crystal, symmetry, system, theory, result
C₁₇H₂₀AlNS, "P1̄, No. 2", -, r²SCAN+rVV10, occupation n_2p per C atom 3.0; centroid of the occupied C 2p PDOS (E_VBM = 0) -4.17 eV; occupation n_3p per S atom 3.7; centroid of the occupied S 3p PDOS (E_VBM = 0) -3.73 eV
Ag₄Au, "C2/m, No. 12", -, r2SCAN, "optical dielectric constant (real part, 633 nm) -17; ε2 at 633 nm 1.9"
CoGeV, "Pnma, No. 62", -, HSE06, calculated Eg (direct) 0.38 eV
Ti5MnSn3, P63/mcm, -, r2SCAN, density of states at the Fermi level with spin-orbit coupling 0.82 per eV per atom
Au₂Ga₂La, "I4/mmm, No. 139", -, r2SCAN, reflectivity (450 nm) 50 %; reflectivity (550 nm) 57 %; reflectivity (633 nm) 63 %; reflectivity (650 nm) 65 %
Ba₂S₄SrY, "P2/m, No. 10", -, r²SCAN+rVV10, interband ε2 at 0.5 eV 0.08; interband ε2 at 0.75 eV 1.2; interband ε2 at 1 eV 0.76; interband ε2 at 1.25 eV 0.36; interband ε2 at 1.5 eV 0.23; interband ε2 at 2 eV 0.17
Cl₆FeK₂Sn, "P1̄, No. 2", -, r²SCAN+U+rVV10, magnetic moment 0.00 Bohr magnetons per atom
CsGd(SeO4)2, P-3, 155Gd Mössbauer spectrum, r2SCAN, Gd IS (vs. SmPd₃ source) 0.56 mm/s; quadrupolar coupling constant at the Gd nucleus -2.61 mm/s; electric field gradient (EFG) Vzz at gadolinium nuclei -5.93 ×10²¹ V/m²; asymmetry parameter η of the Gd EFG tensor 0.00